[PBEsol] AlNbO4 (F-43m, #216): bulk modulus = 96 GPa
[r2SCAN] TiTa2Cr (P4/mmm, #123) (remark: without LO-TO splitting): highest-frequency Γ mode without LO–TO splitting = 246 cm⁻¹